{"formula": "gas-phase reaction MoCpMe(CO)3 → MoCp(CO)3 + Me", "xc": "a collision-limit estimate on r2SCAN-D4//PBE0-D3(BJ)", "remark": "not checked against measurements", "upper-bound log10 k(p→∞) at 200 °C, with k in s⁻¹": -0.3, "upper-bound log10 k(p→∞) at 300 °C, with k in s⁻¹": 3.0, "upper-bound log10 k(p→∞) at 400 °C, with k in s⁻¹": 5.3}
{"formula": "the gas-phase reaction YCl2(NMe2) → YCl2 + NMe2", "xc": "a collision-limit estimate on ωB97M(2)//PBE0-D3(BJ)", "remark": "not checked against measurements", "upper-bound log10 k(p→∞) at 200 °C, with k in s⁻¹": -21.0, "upper-bound log10 k(p→∞) at 300 °C, with k in s⁻¹": -14.0, "upper-bound log10 k(p→∞) at 400 °C, with k in s⁻¹": -9.0}